{"formula": "Ag₂KPCl₆", "sg": "R3", "case": "under biaxial strain of +1% in the (0001) plane", "xc": "vdW-DF2", "calculated direct gap Eg,dir [eV]": 2.330}